First-principles data

Compound  Case  Theory  Remark  Result
HfF4(100)  reaction Hf* + 4 F* + TMEDA(g) → Hf vacancy + HfF4(TMEDA)(g) (TMEDA = tetramethylethylenediamine) at a top Hf atom (originally bonded to 6 F), 1.52 nm² surface cell  HSE06-D3(BJ)//r²SCAN+rVV10  not checked against measurements  overall reaction energy per atom removed 1.30 eV
reaction TaCp(NH)(CO)* → TaCp(CO)* + NH* on N-terminated ε-TaN(10-11)  -  harmonic transition-state theory on rev-vdW-DF2  this method missed its lab check on barriers; the saddle has no imaginary mode on a rigid slab; the barrier may be too low, as DFT didn't follow the whole path  log10 of the forward rate constant in s⁻¹ (200 °C) 9.1; log10 of the forward rate constant in s⁻¹ (300 °C) 9.7; log10 of the forward rate constant in s⁻¹ (400 °C) 10.2; log10 of the backward rate constant in s⁻¹ (300 °C, per site at unit coverages) 4.3